Calculated properties

## (001) Ni4ScSi surface (Cmmm, orthorhombic), spin polarisation off
PBEsol results
γ_surf: 2.28 J/m^2